a-Ga-Zn-O (cation ratio Ga:Zn = 5:1), Ga atom (bonded to 4 O; 3.21 Å from the defect) at an O vacancy holding one H (charge -1; as H on metal; the missing O was bonded to 3 Ga; nearest metals Ga at 1.5 Å, Ga at 1.5 Å, Ga at 1.8 Å, Ga at 3.3 Å and Ga at 3.5 Å) by DFT-r2SCAN (remark: such values missed their lab check; a learned potential made the glass; metals trap two of the electrons) → ⁷¹Ga QCC (C_Q) 13.1 MHz, EFG asymmetry parameter η 0.44
a-In-Ga-O (cation ratio In:Ga = 1:2), Ga atom (bonded to 4 O; 2.95 Å from the defect) at an O vacancy holding two H (charge +2; as one H on metal and a hydroxyl; the missing O was bonded to 3 Ga; nearest metals Ga at 2.0 Å, Ga at 2.1 Å, Ga at 2.3 Å, Ga at 2.8 Å and Ga at 3.1 Å) by HSE06 on r2SCAN geometries (remark: such values missed their lab check; a learned potential made the glass; the sign means little, as η is near 1) → ⁷¹Ga QCC (C_Q) -19.1 MHz
amorphous InGaZnO4, Ga atom (neighbours O at 1.88, 1.88, 1.92 and 2.03 Å; H at 1.69 Å; nearest metal Ga at 3.01 Å; 1.69 Å from the defect) at an O vacancy holding one H (charge -1; as H on metal; the missing O was bonded to 1 In, 1 Ga and 1 Zn; nearest metals Ga at 1.7 Å, Zn at 1.7 Å, In at 2.4 Å, Ga at 2.6 Å and In at 2.9 Å) by HSE06 on r2SCAN geometries (remark: such values missed their lab check; a learned potential made the glass; it may ionize in a larger cell; metals trap two of the electrons, and in HSE06 such forms are almost never as stable as charge +1) → ⁷¹Ga QCC (C_Q) -11.1 MHz, EFG asymmetry parameter η 0.85
amorphous Ga-Zn oxide (Ga:Zn = 1:2), Ga atom (bonded to 4 O; 3.38 Å from the defect) at an O vacancy holding two H (charge 0; as two H on metals; the missing O was bonded to 2 Ga and 1 Zn; nearest metals Zn at 1.7 Å, Ga at 2.3 Å, Ga at 2.3 Å, Zn at 3.4 Å and Ga at 3.4 Å) by HSE06 on r2SCAN geometries (remark: such values missed their lab check; a learned potential made the glass) → ⁷¹Ga QCC (C_Q) 16.6 MHz
a-In-Ga-O (cation ratio In:Ga = 2:1), Ga atom (bonded to 6 O at 1.86 to 2.17 Å), non-defective cell, melt-quench realization 8 by HSE06 on r2SCAN geometries (remark: such values missed their lab check; a learned potential made the glass) → ⁷¹Ga QCC (C_Q) -27.1 MHz
a-In-Ga-O (cation ratio In:Ga = 1:5), Ga atom (bonded to 5 O; to 4 O without the defect; 3.55 Å from the defect) at an O vacancy holding two H (charge 0; as two H on metals; the missing O was bonded to 1 In and 2 Ga; nearest metals Ga at 2.0 Å, In at 2.0 Å, Ga at 2.4 Å, Ga at 3.0 Å and Ga at 3.2 Å) by DFT-r2SCAN (remark: such values missed their lab check; a learned potential made the glass) → ⁷¹Ga QCC (C_Q) 11.2 MHz, EFG asymmetry parameter η 0.48
amorphous mixed oxide of indium, gallium and zinc in the atomic proportions 1:2:1, Ga atom (bonded to 4 O at 1.78 to 1.90 Å), non-defective cell, melt-quench realization 7 by HSE06 on r2SCAN geometries (remark: such values missed their lab check; a learned potential made the glass) → ⁷¹Ga QCC (C_Q) 23.7 MHz
a-Ga-Zn-O (cation ratio Ga:Zn = 2:1), Ga atom (bonded to 4 O; 2.71 Å from the defect) at interstitial H (charge -1; as H on metal; nearest metals Ga at 1.6 Å, Ga at 2.7 Å, Zn at 3.0 Å, Zn at 3.0 Å and Ga at 3.1 Å) by DFT-r2SCAN (remark: such values missed their lab check; a learned potential made the glass; usually not the lowest form at this charge; the sign means little, as η is near 1) → ⁷¹Ga QCC (C_Q) 16.3 MHz, EFG asymmetry parameter η 0.95
amorphous mixed oxide of indium, gallium and zinc in the atomic proportions 2:1:2, Ga atom (bonded to 5 O; 3.99 Å from the defect) at an O vacancy holding one H (charge +1; as H on metal; the missing O was bonded to 1 In and 3 Zn; nearest metals Zn at 1.9 Å, Zn at 2.3 Å, Zn at 2.5 Å, In at 2.8 Å and Zn at 3.8 Å) by LAK on r2SCAN geometries (remark: such values missed their lab check; a learned potential made the glass; the sign means little, as η is near 1) → ⁷¹Ga QCC (C_Q) 16.1 MHz
amorphous Ga-Zn oxide (Ga:Zn = 1:1), Ga atom (bonded to 4 O; 3.66 Å from the defect) at an O vacancy holding one H (charge -1; as H on metal; the missing O was bonded to 2 Ga and 1 Zn; nearest metals Ga at 1.2 Å, Ga at 1.8 Å, Zn at 2.1 Å, Ga at 3.4 Å and Ga at 3.7 Å) by DFT-r2SCAN (remark: such values missed their lab check; a learned potential made the glass; metals trap two of the electrons) → ⁷¹Ga QCC (C_Q) -20.2 MHz, EFG asymmetry parameter η 0.55
Ga2O3 (amorphous), Ga atom (bonded to 5 O; 2.96 Å from the defect) at interstitial H (charge -1; as H on metal; nearest metals Ga at 1.6 Å, Ga at 2.8 Å, Ga at 2.9 Å, Ga at 3.0 Å and Ga at 3.2 Å) by LAK on r2SCAN geometries (remark: such values missed their lab check; a learned potential made the glass; usually not the lowest form at this charge) → ⁷¹Ga QCC (C_Q) -14.7 MHz
amorphous In-Ga oxide (In:Ga = 1:1), Ga atom (bonded to 4 O; 3.64 Å from the defect) at interstitial H (charge -1; as H on metal; nearest metals Ga at 1.7 Å, In at 1.8 Å, Ga at 2.7 Å, In at 3.1 Å and Ga at 3.3 Å) by LAK on r2SCAN geometries (remark: such values missed their lab check; a learned potential made the glass; usually not the lowest form at this charge; includes a lasting rearrangement of the glass; the sign means little, as η is near 1) → ⁷¹Ga QCC (C_Q) -21.0 MHz
amorphous mixed oxide of indium, gallium and zinc in the atomic proportions 1:4:1, Ga atom (bonded to 4 O; 3.80 Å from the defect) at interstitial H (charge -1; as H on metal; nearest metals Ga at 1.7 Å, Zn at 1.9 Å, Ga at 2.5 Å, Ga at 2.6 Å and Ga at 3.2 Å) by LAK on r2SCAN geometries (remark: such values missed their lab check; a learned potential made the glass; usually not the lowest form at this charge) → ⁷¹Ga QCC (C_Q) 17.3 MHz
amorphous mixed oxide of indium, gallium and zinc in the atomic proportions 1:3:2, Ga atom (bonded to 4 O at 1.83 to 2.02 Å), non-defective cell, melt-quench realization 8 by HSE06 on r2SCAN geometries (remark: such values missed their lab check; a learned potential made the glass) → ⁷¹Ga QCC (C_Q) -23.2 MHz
amorphous mixed oxide of indium, gallium and zinc in the atomic proportions 1:1:2, Ga atom (bonded to 4 O at 1.82 to 1.86 Å) (the highest in coupling of 3 such), non-defective cell, melt-quench realization 7 by DFT-r2SCAN (remark: such values missed their lab check; a learned potential made the glass) → ⁷¹Ga QCC (C_Q) 20.7 MHz, EFG asymmetry parameter η 0.72
a-Ga-Zn-O (cation ratio Ga:Zn = 1:5), Ga atom (bonded to 4 O; 2.90 Å from the defect) at an O vacancy (charge +2; the missing O was bonded to 1 Ga and 3 Zn; nearest metals Zn at 2.2 Å, Zn at 2.4 Å, Zn at 2.8 Å, Ga at 2.9 Å and Ga at 3.1 Å) by HSE06 on r2SCAN geometries (remark: such values missed their lab check; a learned potential made the glass; includes a lasting rearrangement of the glass) → ⁷¹Ga QCC (C_Q) -16.1 MHz